Task: estimate the HSE06 on HSE06+D3(BJ) geometries result for a Se atom (bonded to 3 W at 2.52 Å; 1.6 Å into the monolayer WSe2 from the interface) in a stack of h-BN on monolayer WSe2 (remark: one small model of the interface).
Answer: IAO-derived net atomic charge q(Se) in the ground state -0.15 e